- W5MoN6 [#156], neutral nitrogen vacancy defect (site 3 of 6), 48-atom host supercell, chemical potentials taken from the elemental phases: HSE (remark: doubtful: it includes the strain energy of another functional's geometry) formation energy 1.29 eV
- Ti5Cu3Al2 [#156], neutral aluminum vacancy defect (site 1 of 2), 40-atom host supercell, chemical potentials taken from the elemental phases: r²SCAN formation energy 2.29 eV
- Mg7Sb [#187], neutral magnesium-on-antimony antisite defect, 48-atom cell, Mg-rich growth conditions: OFR2 (remark: doubtful: it includes the strain energy of another functional's geometry) formation energy 0.14 eV
- Rh5Pt2 [#139], neutral rhodium vacancy defect (site 3 of 3), 35-atom cell, Rh-rich growth conditions: r²SCAN+SOC (remark: doubtful: it includes the strain energy of another functional's geometry) formation energy 1.86 eV
- YSc2In3N6 [P4/mmm], neutral N vacancy (next to 6 In), 48-atom cell, from the pure elements: HSE (remark: doubtful: it includes the strain energy of another functional's geometry) formation energy 1.77 eV
- La2IrIn8 [P4/mmm], neutral In interstitial, 33-atom cell, from the pure elements: r²SCAN+SOC (remark: doubtful: it includes the strain energy of another functional's geometry) formation energy 0.80 eV
- AuCuSi [#216], neutral gold vacancy defect, 24-atom host supercell, chemical potentials taken from the elemental phases: BEEF-vdW (remark: doubtful: it includes the strain energy of another functional's geometry) formation energy 0.47 eV
- WIr2Rh [#38], neutral tungsten vacancy defect (site 1 of 2), 32-atom host supercell, chemical potentials taken from the elemental phases: HSE (remark: doubtful: it includes the strain energy of another functional's geometry) formation energy 3.00 eV
- ScNi6P4 [#187], neutral nickel vacancy defect (4-fold site), 33-atom host supercell, chemical potentials taken from the elemental phases: GGA-PBEsol formation energy 1.07 eV
- ordered PtSSe0.5Te0.5 [#8], neutral sulfur-on-platinum antisite defect (next to 3 S, 1 Se and 2 Te), 36-atom host supercell, chemical potentials taken from the elemental phases: rVV10 formation energy 1.81 eV
- Ga7P3As2Sb2 [#1], neutral gallium vacancy defect (site 1 of 7), 28-atom host supercell, chemical potentials taken from the elemental phases: SevenNet-l3i5 (machine-learned potential) formation energy 1.66 eV
- BaAu4In6 [#187], neutral gold-on-indium antisite defect (11-fold site), 33-atom host supercell, chemical potentials taken from the elemental phases: optB88-vdW (remark: doubtful: it includes the strain energy of another functional's geometry) formation energy -0.09 eV